Calculated properties

V3Mo5 [P4/mmm], -1.5% biaxial strain in the (001) plane, other dimensions held by SevenNet-0 (machine-learned potential) => frequency of the lowest Γ-point optical mode (negative values denote imaginary frequencies) 47.44 cm^-1